Computed values

Within r2SCAN meta-GGA, TlNi2Se3 [P-6m2] is found to have a formation energy per atom of -0.34 eV per atom. Measurements on FeWO4 (P2/c) find a formation enthalpy of -1190 kJ/mol (298 K). ferberite (FeWO<sub>4</sub>) was studied in DFT (PBE), where its formation energy per atom equals -1.77 eV per atom. Within r2SCAN+rVV10, Na<sub>2</sub>CdSe<sub>2</sub> [Pnma, orthorhombic] is found to have a formation energy per atom of -1.07 eV per atom. Within r2SCAN meta-GGA, LiCr<sub>2</sub>O<sub>4</sub> [P2/m, monoclinic] is found to have a formation energy per atom of -2.21 eV per atom. Within r2SCAN+D4, YCu<sub>3</sub>S<sub>3</sub> [R-3, rhombohedral] is found to have a formation energy per atom of -1.02 eV per atom. Experimentally, TiCl3 (phase not stated) has a formation enthalpy of -172.3 kcal/mol, or -1.868 eV/atom (298 K, reduction equilibria). Within rev-vdW-DF2, β-TiCl<sub>3</sub> is found to have a formation energy per atom of -1.80 eV per atom. Within r2SCAN+U, NaNiInF6 [P-31c] is found to have a formation energy per atom of -2.69 eV per atom. Zn<sub>2</sub>Ni<sub>3</sub>OsO<sub>8</sub> [R-3m, rhombohedral] was studied in r2SCAN meta-GGA, where its formation energy per atom equals -1.30 eV per atom.